intermetallic Ti3NbPd8 (C2/m, no. 12) | DFT (PBEsol) | mean distance from the Ti site to its 12 nearest neighbours 2.769 Å
intermetallic BaNi3 (R-3m, no. 166) | DFT (PBEsol) | density of states within about 0.2 eV of the Fermi level 0.925 states/eV per atom | mean Fermi velocity 2.738 10⁵ m/s | shear modulus (Hill average) 34.37 GPa | Young's modulus (Hill average) 90.34 GPa | elastic constant C11 208.8 GPa | elastic constant C12 64.76 GPa
Zr2NiSi2 (Immm) | PBEsol+DMFT | largest lasting moment of a d shell in the paramagnet 0.072 μB | largest instantaneous moment of a d shell 1.014 μB | mass enhancement of the quasiparticles 1.083
La2W4SiGe3C2 (I4mm, no. 107), under uniaxial strain of +0.8% in the [110] direction | PET-MAD-S 1.6 (machine-learned potential) (remark: without LO-TO splitting) | highest zone-center phonon 739 cm-1
Y3AsS2 (P-3m1, no. 164) | r2SCAN+SOC | formation energy -2.17 eV/atom
Li2ZnSnSe2Te2 (C2), on the lattice of Li2CdSnSe2Te2 | PBEsol+D3 | computed smallest direct gap 0.692 eV
Sr3Sc2Au2O5Se2 (I4/mmm, no. 139) | HSE06 hybrid DFT | computed band gap 1.44 eV
Li5CuO4 (lithium copper oxide) (C2/m, no. 12) | HSE06 hybrid DFT | volume 9.3 Å³/atom
trigonal LiNbO3, (0001) in-plane biaxial strain of -1% | r2SCAN meta-GGA | strain normal to the (0001) plane 0.584 %
ordered Cd0.4Hg0.6Te (R3m, no. 160) | PET-MAD-S 1.6+D3(BJ) (machine-learned potential) | formation energy -0.33 eV/atom
Y3AuAl3Si2 (yttrium gold aluminum silicide) (P-62m, no. 189) | PET-OMat-S (machine-learned potential) | lowest optical phonon at the zone centre (negative if imaginary) 87.40 cm⁻¹
Ba2TaSnO6 (barium tantalum tin oxide) (Fm-3m, no. 225) | SCAN+rVV10 | volume 14.8 Å³/atom
KAsF6 (R-3, no. 148), uniaxially strained by +3% along [0001], zero transverse strain | r2SCAN meta-GGA | energy relative to the unstrained cell 1.445 meV/atom | uniaxial stress, positive in tension 1.045 GPa
LuCoH6 (lutetium cobalt hydride) (R-3m, no. 166), (0001)-plane biaxial strain: +2.25%, cell clamped out of plane | r2SCAN meta-GGA | mean distance to the nearest neighbour 1.611 Å | shortest distance from Lu to its first shell of neighbours 2.363 Å | longest distance from Lu to its first shell of neighbours 2.363 Å
BaTaNbO6 (barium tantalum niobium oxide) (Cm, no. 8) | MACE-MPA-0 (machine-learned potential) | transverse speed of sound in a polycrystal 2.617 km/s | elastic Debye temperature 343.0 K
SrNi2Si2 (strontium nickel silicide) (I4/mmm, no. 139), (001) in-plane biaxial strain of -3.6% | HSE06 hybrid DFT | computed band gap 0.00 eV